[DFT-PBEsol] BaSrAg intermetallic (space group I4mm): N(E) within ~0.2 eV of E_F = 1.062 states/eV per atom, VRH shear modulus G = 10.76 GPa, E_Hill = 27.17 GPa, second-order elastic constant C11 = 36.81 GPa, second-order elastic constant C12 = 12.72 GPa, second-order elastic constant C13 = 10.75 GPa
[DFT-r2SCAN] SrCd2Al3 intermetallic (space group P6/mmm): N(E) within ~0.2 eV of E_F = 0.404 states/eV per atom, intraband plasma frequency ω_p (isotropic average) = 6.348 eV, free-carrier plasma energy in the ab plane = 6.233 eV, intraband plasma energy for polarisation parallel to the c axis = 6.571 eV, orientation-averaged ρλ product = 11.77 10⁻¹⁶ Ω m², basal-plane resistivity scaling figure of merit (ρ_0λ) = 11.84 10⁻¹⁶ Ω m²
[AM05] ordered Ta0.2Nb0.8N (space group Amm2): N(E) within ~0.2 eV of E_F = 0.111 states/eV per atom
[DFT-r2SCAN] PdPtSn4 intermetallic (space group P4/mmm): N(E) within ~0.2 eV of E_F = 0.339 states/eV per atom, intraband plasma frequency ω_p (isotropic average) = 5.937 eV, free-carrier plasma energy in the ab plane = 5.838 eV, intraband plasma energy for polarisation parallel to the c axis = 6.129 eV, orientation-averaged ρλ product = 14.26 10⁻¹⁶ Ω m², basal-plane resistivity scaling figure of merit (ρ_0λ) = 14.73 10⁻¹⁶ Ω m²
[DFT-r2SCAN] LaAu2Zn3 intermetallic (space group P6/mmm): N(E) within ~0.2 eV of E_F = 0.524 states/eV per atom, intraband plasma frequency ω_p (isotropic average) = 5.426 eV, free-carrier plasma energy in the ab plane = 5.074 eV, intraband plasma energy for polarisation parallel to the c axis = 6.069 eV, orientation-averaged ρλ product = 11.96 10⁻¹⁶ Ω m², basal-plane resistivity scaling figure of merit (ρ_0λ) = 12.75 10⁻¹⁶ Ω m²
[HLE17] MnFe2Al3 intermetallic (space group P4/mmm), pressure: 12 GPa: N(E) within ~0.2 eV of E_F = 1.064 states/eV per atom, spin polarization near the Fermi level = -55.22 %, largest local spin magnetic moment μ_spin = 3.068 μ_B
[BEEF-vdW] hexagonal ZrO (space group P-62m), applied [0001]–[1-100] shear of +1.8%: N(E) within ~0.2 eV of E_F = 0.041 states/eV per atom, ΔE vs. the undeformed cell = 1.641 meV/atom, shear stress σ_s = 2.217 GPa
[DFT-HSE06] Ti2Sn intermetallic (space group I4/mmm), applied [001]–[100] shear of +2.4%: N(E) within ~0.2 eV of E_F = 0.772 states/eV per atom, avg. Fermi velocity v_F = 2.243 10⁵ m/s, ΔE vs. the undeformed cell = 2.942 meV/atom, shear stress σ_s = 2.206 GPa
[DFT-HSE06] Hf2Ta2CN3 (space group P4mm): N(E) within ~0.2 eV of E_F = 0.288 states/eV per atom
[DFT-HSE06] TaNi6Tl intermetallic (space group P4/mmm): N(E) within ~0.2 eV of E_F = 0.117 states/eV per atom
[TM] Hf2TaSe3Te3 (space group P3m1): N(E) within ~0.2 eV of E_F = 0.416 states/eV per atom
[DFT-r2SCAN] ScIrSn intermetallic (space group F-43m): N(E) within ~0.2 eV of E_F = 1.066 states/eV per atom, avg. Fermi velocity v_F = 3.524 10⁵ m/s, intraband plasma frequency ω_p (isotropic average) = 4.527 eV, orientation-averaged ρλ product = 10.05 10⁻¹⁶ Ω m²
[DFT-HSE06] Ag2Cu (space group P4/mmm): N(E) within ~0.2 eV of E_F = 0.233 states/eV per atom
[BEEF-vdW] Mg4IrCu intermetallic (space group I422): N(E) within ~0.2 eV of E_F = 0.238 states/eV per atom, intraband plasma frequency ω_p (isotropic average) = 2.568 eV, free-carrier plasma energy in the ab plane = 2.626 eV, intraband plasma energy for polarisation parallel to the c axis = 2.447 eV, orientation-averaged ρλ product = 38.97 10⁻¹⁶ Ω m², basal-plane resistivity scaling figure of merit (ρ_0λ) = 34.89 10⁻¹⁶ Ω m²
[DFT-PBEsol] Ti4Al3 intermetallic (space group P6/mmm), applied [1-100]–[0001] shear of +3%: N(E) within ~0.2 eV of E_F = 0.599 states/eV per atom, ΔE vs. the undeformed cell = 4.102 meV/atom, shear stress σ_s = 2.732 GPa
[HSE12s] La3O2S (space group P-3m1): N(E) within ~0.2 eV of E_F = 0.325 states/eV per atom